Calculated properties

When a surface Hf atom (bonded to 4 O and 2 F, and to O of the adsorbate; 1.1 Å below the adsorbate-free surface's top heavy atom; one of 2 alike) beside intact adsorbed Mo(CO)6 on fluorinated monoclinic HfO2(001), with 7.6 bridging F per nm² (coverage 0.95 per nm²) is calculated with HSE06 ΔSCF on r2SCAN+rVV10 geometries (remark: its lab check passed, but had no case like this; one of several forms of this termination; the surface is metastable, as it has a lower form; its calibration, in a metal, may not carry over; less sure for a transition metal in a compound), the BE(Hf 4f7/2) relative to E_vac of the surface prior to adsorption (single-line experimental calibration) is 22.75 eV.